Calculations on a neutral Se monovacancy in Ga4HgAs4Se (R3m, No. 160) (Se-rich) with r2SCAN+rVV10 yield a unrelaxed formation energy of 2.86 eV and a change of net moment of 0.0 μB.
With DFT (r2SCAN), we obtain for a neutral Cd monovacancy in ZnCdMg30O32 (P4/mmm, No. 123) (Cd-rich) a unrelaxed formation energy of 4.60 eV.
Calculations on a neutral O monovacancy in α-Bi2O3 (in the oxygen-rich limit, 4e position at fractional coordinates 0.23, 0.53, 0.99) with DFT (r2SCAN) yield a unrelaxed formation energy of 3.64 eV and a change of net moment of 0.0 μB.
With DFT (r2SCAN), we obtain for a neutral Rh monovacancy in Rh3RuLa2Si4 (P-4m2, No. 115) (Rh-rich growth conditions, 1c site at fractional coordinates (0.5, 0.5, 0.5)) a unrelaxed formation energy of 2.95 eV and a change of net moment of 0.0 μB.
With DFT (r2SCAN), we obtain for a neutral Ba vacancy in BaGd2O4 (Pnma) (Ba-rich) a unrelaxed formation energy of 9.23 eV and a change of net moment of 1.9 μB.
With DFT (r2SCAN), we obtain for a neutral As monovacancy in Cd2Cu2Sr3As4 (P-3m1, No. 164) (Wyckoff position 2d (1/3, 2/3, 0.38), As-rich conditions) a unrelaxed formation energy of 3.09 eV.
With DFT (r2SCAN), we obtain for a neutral La monovacancy in In8RhLa2 (P4/mmm, No. 123) (La-rich) a unrelaxed formation energy of 3.56 eV and a change of net moment of 0.0 μB.
With DFT (r2SCAN), we obtain for a neutral Ni monovacancy in SnNi4Zr (F-43m, No. 216) (Ni-rich) a unrelaxed formation energy of 1.62 eV and a change of net moment of 0.0 μB.
Calculations on a neutral vanadium monovacancy in Al45V7 (C2/m, No. 12) (Wyckoff 8j, x = 0.09, y = 0.33, z = 0.42, vanadium-rich growth) with DFT (r2SCAN) yield a unrelaxed formation energy of 2.16 eV.
Calculations on a neutral Al monovacancy in AlHf2 (I4/mcm, No. 140) (Al-rich) with DFT (r2SCAN) yield a unrelaxed formation energy of 2.46 eV.
Calculations on a neutral K monovacancy in Ga3K (I-4m2, No. 119) (lattice site 2a (0 0 0), μ_K at the K-rich limit) with DFT (r2SCAN) yield a unrelaxed formation energy of 1.12 eV.
Calculations on a neutral Cu monovacancy in Ga3CuP2Se2 (P-4m2, No. 115) (Cu-rich) with DFT (r2SCAN) yield a unrelaxed formation energy of 0.38 eV.